[DFT (r2SCAN)] Ca2Mg3Zn in P63/mmc: real part of the dielectric constant at a wavelength of 633 nm = -17, imaginary part of the dielectric function at 633 nm = 10
[DFT (r2SCAN)] AuPdLa₂Ge₂ in P-6m2: real part of the dielectric constant at a wavelength of 633 nm = -3.1, imaginary part of the dielectric function at 633 nm = 8.5
[DFT (r2SCAN)] KIr4O8 in I4/m: real part of the dielectric constant at a wavelength of 633 nm = 1.1, imaginary part of the dielectric function at 633 nm = 4.5
[r2SCAN+rVV10] BiAgTlBr₆ in P-31c: real part of the dielectric constant at a wavelength of 633 nm = 4.8, imaginary part of the dielectric function at 633 nm = 0.97
[DFT (r2SCAN)] Au₂Ag in I4₁/amd: real part of the dielectric constant at a wavelength of 633 nm = -14, imaginary part of the dielectric function at 633 nm = 2.1
[DFT (r2SCAN)] CuRuSc₄ in P4/mmm: real part of the dielectric constant at a wavelength of 633 nm = -2.6, imaginary part of the dielectric function at 633 nm = 13
[DFT (r2SCAN)] BaSrMg2Ge2 in P4mm: real part of the dielectric constant at a wavelength of 633 nm = 22, imaginary part of the dielectric function at 633 nm = 15
[r2SCAN+rVV10] La₆SeCl₈ in R-3: real part of the dielectric constant at a wavelength of 633 nm = 2.3, imaginary part of the dielectric function at 633 nm = 8.9
[r2SCAN+rVV10] CuRuBa₂N in P4/mmm: real part of the dielectric constant at a wavelength of 633 nm = -2.9, imaginary part of the dielectric function at 633 nm = 12
[DFT (r2SCAN)] ordered In₀.₅Al₀.₅O in R-3m: real part of the dielectric constant at a wavelength of 633 nm = 8.6, imaginary part of the dielectric function at 633 nm = 6.4
[DFT (r2SCAN)] Rh₂CaP₂ in P-3m1: real part of the dielectric constant at a wavelength of 633 nm = 3.0, imaginary part of the dielectric function at 633 nm = 13
[DFT (r2SCAN)] C15 Laves phase Ru₂Gd: real part of the dielectric constant at a wavelength of 633 nm = -16, imaginary part of the dielectric function at 633 nm = 39
[DFT (r2SCAN)] ZnAgRu in P4/nmm: real part of the dielectric constant at a wavelength of 633 nm = -14, imaginary part of the dielectric function at 633 nm = 31
[DFT (r2SCAN)] GaPdO₂ in R-3m: real part of the dielectric constant at a wavelength of 633 nm = 2.4, imaginary part of the dielectric function at 633 nm = 3.7
[DFT (r2SCAN)] TiNbMo6 in Amm2: real part of the dielectric constant at a wavelength of 633 nm = -2.6, imaginary part of the dielectric function at 633 nm = 27
[r2SCAN+rVV10] Au₂LaCaSb₂ in P6₃/mmc: real part of the dielectric constant at a wavelength of 633 nm = 6.7, imaginary part of the dielectric function at 633 nm = 11
[DFT (r2SCAN)] In₂Sr in P6₃/mmc: real part of the dielectric constant at a wavelength of 633 nm = -14, imaginary part of the dielectric function at 633 nm = 50
[r2SCAN+rVV10] CaGa2Bi2 in R-3m: real part of the dielectric constant at a wavelength of 633 nm = 19, imaginary part of the dielectric function at 633 nm = 16
[r2SCAN+rVV10] La2RhS in Cmcm: real part of the dielectric constant at a wavelength of 633 nm = 0.31, imaginary part of the dielectric function at 633 nm = 12
[DFT (r2SCAN)] AgPt₂Ca₅ in I4/mcm: real part of the dielectric constant at a wavelength of 633 nm = -8.1, imaginary part of the dielectric function at 633 nm = 12
[DFT (r2SCAN)] GaZnMgCa in F-43m: real part of the dielectric constant at a wavelength of 633 nm = -23, imaginary part of the dielectric function at 633 nm = 18
[DFT (r2SCAN)] NiCu3Ga2 in C2/m: real part of the dielectric constant at a wavelength of 633 nm = -6.0, imaginary part of the dielectric function at 633 nm = 15
[DFT (r2SCAN)] Pd₅Rh₄Si₄ in I4/m: real part of the dielectric constant at a wavelength of 633 nm = -2.5, imaginary part of the dielectric function at 633 nm = 19
[DFT (r2SCAN)] C14 ScFe2 in P63/mmc: real part of the dielectric constant at a wavelength of 633 nm = 0.04, imaginary part of the dielectric function at 633 nm = 24
[DFT (r2SCAN)] Heusler AlHfPd₂ in Fm-3m: real part of the dielectric constant at a wavelength of 633 nm = -3.8, imaginary part of the dielectric function at 633 nm = 7.2
[r2SCAN+rVV10] AlAu₂BaSe₄ in I222: real part of the dielectric constant at a wavelength of 633 nm = 5.7, imaginary part of the dielectric function at 633 nm = 2.1
[DFT (r2SCAN)] In₅Zn₂Zr₄ in P2/m: real part of the dielectric constant at a wavelength of 633 nm = 4.9, imaginary part of the dielectric function at 633 nm = 22
[DFT (r2SCAN)] Cr₅ZrP₃ in P2₁/m: real part of the dielectric constant at a wavelength of 633 nm = 2.6, imaginary part of the dielectric function at 633 nm = 25
[DFT (r2SCAN)] GaIr₂Ni₄Si in P-4m2: real part of the dielectric constant at a wavelength of 633 nm = -4.1, imaginary part of the dielectric function at 633 nm = 28
[DFT (r2SCAN)] Sc2Mg3Ag4 in P-3m1: real part of the dielectric constant at a wavelength of 633 nm = -7.1, imaginary part of the dielectric function at 633 nm = 9.7
[DFT (r2SCAN)] RuNiSc₆ in I4/mmm: real part of the dielectric constant at a wavelength of 633 nm = 0.43, imaginary part of the dielectric function at 633 nm = 13
[r2SCAN+rVV10] Bi₄RhLa₂ in P-4m2: real part of the dielectric constant at a wavelength of 633 nm = -4.6, imaginary part of the dielectric function at 633 nm = 7.7